At the DFT-r2SCAN level, Bi2VSbO8 (I-4) shows a B0 of 135 GPa.
At the DFT-PBEsol level, Ga1 O5 Sr1 W1 (C2/c) shows a B0 of 110 GPa.
According to DFT-r2SCAN, Ca2 Ga6 La1 (P6/mmm) has a B0 of 59 GPa.
At the AM05 level, Ba2 Se1 Sr2 Te3 (Cmmm) shows a B0 of 34 GPa.
At the BEEF-vdW level, Bi1 Sc2 Te1 (R-3m) shows a B0 of 54 GPa.
According to MACE-MPA-0 (machine-learned potential), Al5 La3 O14 Sn1 (P321) has a B0 of 130 GPa.
According to DFT-PBEsol, Co1 Ir1 Ti6 (I4/mmm) has a B0 of 151 GPa.
According to DFT-PBEsol, Ga1 Pt4 Sn1 (P4/mmm) has a B0 of 181 GPa.
At the SevenNet-0+D3(BJ) (machine-learned potential) level, Al1 B3 N2 P2 (Cm) shows a B0 of 74 GPa.
According to DFT-PBEsol, Bi2 Cs3 Rb3 (P3m1) has a B0 of 10 GPa.
At the EAM (force field) level, Ag1 Al5 (P-3m1) shows a B0 of 87 GPa.
According to DFT-PBEsol, Ir4 Mg1 Y1 (F-43m) has a B0 of 216 GPa.
At the SevenNet-l3i5 (machine-learned potential) level, Ba2 Li2 S5 Th1 (C2/m) shows a B0 of 37 GPa.
At the DFT-PBEsol level, Cs2LiCrBr6 (P-3m1) shows a B0 of 13 GPa.
According to DFT-HSE06, TaW2 (P63/mmc) has a B0 of 278 GPa.
According to DFT-PBEsol, Nb1 Si1 Ta1 (Fmmm) has a B0 of 215 GPa.
According to SevenNet-0 (machine-learned potential), C8 Hf1 Mo2 Ta1 Zr4 (C2/m) has a B0 of 259 GPa.
At the MACE-MPA-0 (machine-learned potential) level, Ga2 In3 P4 Sb1 (Cm) shows a B0 of 65 GPa.
According to HSE06+D3(BJ), Ga2Te3Se2 (C2/m) has a B0 of 27 GPa.
According to PET-OMAD-S (machine-learned potential), Hf1 V5 (P2/m) has a B0 of 146 GPa.
At the PET-MAD-S 1.6+D3(BJ) (machine-learned potential) level, Hf1 S3 Se3 Sn2 (R3) shows a B0 of 35 GPa.
At the DFT-r2SCAN level, O6 Ru1 Sr2 Ti1 (Fm-3m) shows a B0 of 193 GPa.
According to DFT-PBEsol, Mg2Ge2PSb3 (C2) has a B0 of 48 GPa.
At the MACE-MPA-0 (machine-learned potential) level, Pt1 Rh2 Ru1 (P4mm) shows a B0 of 283 GPa.